DFT (PBE) gives In6C3Te2S (Cm, No. 8) an alloy formation enthalpy from the R3m parent compounds In2CTe and In2CS of 1.982 meV atom⁻¹.